First-principles data

- BaCaC2O6 [P21/m], S substituting for O (site 4 of 4), 1 in 24: DFT (PBEsol) (remark: doubtful: the cell isn't fully relaxed) calculated maximum gap around the Fermi energy 4.053 eV, calculated HOMO-LUMO gap 4.053 eV
- HgTl4S2 [P-1]: r2SCAN meta-GGA calculated maximum gap around the Fermi energy 0.574 eV, calculated HOMO-LUMO gap 0.574 eV